Calculated properties

Formula, Symmetry, System, Method, Remark, Result
Cu₄SrSb₄, I4/m, keeping the SrAu₄Sb₄ lattice, DFT (r2SCAN), -, density of states within about 0.2 eV of the Fermi level 0.355 states/eV per atom
Sn₂Al₅, C2/m, -, DFT-PBEsol, doubtful, density of states within about 0.2 eV of the Fermi level 0.461 states/eV per atom
Co3Ga, Cmcm, spins ferromagnetic, DFT (r2SCAN), -, density of states within about 0.2 eV of the Fermi level 0.474 states/eV per atom; spin polarisation near the Fermi level -30.77 %; largest spin moment on one atom 1.815 μB
SnV2S5Te, P3m1, -, vdW-DF2, -, density of states within about 0.2 eV of the Fermi level 0.329 states/eV per atom; spin polarisation near the Fermi level 19.42 %; largest spin moment on one atom 1.186 μB
SnLi₄Sc, F4̄3m, -, r2SCAN-L, -, density of states within about 0.2 eV of the Fermi level 0.863 states/eV per atom
Nb6AlPb, Pm-3, -, optB86b-vdW, -, density of states within about 0.2 eV of the Fermi level 1.421 states/eV per atom
CuYGe, P6̄m2, -, rVV10, -, density of states within about 0.2 eV of the Fermi level 0.584 states/eV per atom; mean Fermi velocity 4.858 10⁵ m/s
AlMn₃Cr₂, P4/mmm, (100) plane strained biaxially by -0.75%, TM, -, "density of states within about 0.2 eV of the Fermi level 0.565 states/eV per atom; mean in-plane stress, positive in tension -4.830 GPa"
Ga₂Li₂YCa, P3̄m1, -, vdW-DF2, -, density of states within about 0.2 eV of the Fermi level 0.725 states/eV per atom
RuCaN₃, Cmcm, -, DFT-PBEsol, -, density of states within about 0.2 eV of the Fermi level 0.444 states/eV per atom
Al₄PtCo₂, R3̄m, -, DFT (LDA), -, density of states within about 0.2 eV of the Fermi level 0.371 states/eV per atom
VSnS2Se2, P-3m1, on the lattice of NbSnS2Se2, rev-vdW-DF2+SOC, -, "density of states within about 0.2 eV of the Fermi level 0.306 states/eV per atom; largest spin moment on one atom 1.174 μB; largest orbital moment on one atom, in size 0.013 μB"
Co₃WSi₄, R3, -, MS-PBEl, -, density of states within about 0.2 eV of the Fermi level 0.721 states/eV per atom
BiTiSr₂Se₆, R3̄, -, N12-SX, -, density of states within about 0.2 eV of the Fermi level 0.491 states/eV per atom
Ni₅Lu, P6/mmm, -, DFT (r2SCAN), -, density of states within about 0.2 eV of the Fermi level 0.739 states/eV per atom; spin polarisation near the Fermi level -53.81 %; largest spin moment on one atom 0.510 μB
In₂Rh₄CaBa, P2/m, (001) plane strained biaxially by +2.4%, DFT-PBEsol, -, "density of states within about 0.2 eV of the Fermi level 0.758 states/eV per atom; energy relative to the unstrained cell 8.895 meV/atom; mean in-plane stress, positive in tension 2.476 GPa"